Simulation summary

ordered Ba<sub>0.5</sub>Sr<sub>0.5</sub>CaAg [Amm2], SL with (m, n) = (1, 1) by DFT-PBEsol => volume 33.7 Å³ per atom
Nb<sub>2</sub>V<sub>2</sub>Pt [P2/m], SL with (m, n) = (1, 1) by DFT (r2SCAN) => volume 15.5 Å³ per atom
A15 V3Ga [Pm-3n] by DFT (r2SCAN) => volume 13.5 Å³ per atom
OsRuAl<sub>4</sub> [P2<sub>1</sub>/c], SL with (m, n) = (2, 2) by hybrid DFT (HSE06) => volume 13.8 Å³ per atom
3R-NbS<sub>2</sub> by DFT (LDA) => volume 18.0 Å³ per atom
Ni<sub>3</sub>C [P6<sub>3</sub>22] by DFT (r2SCAN) => volume 9.6 Å³ per atom
ZrIn<sub>3</sub> [I4/mmm] by DFT-PBEsol => volume 21.5 Å³ per atom
ordered CsSn<sub>0.5</sub>Ge<sub>0.5</sub>ClBr<sub>2</sub> [Cm], SL with (m, n) = (1, 1) by DFT-PBEsol => volume 34.8 Å³ per atom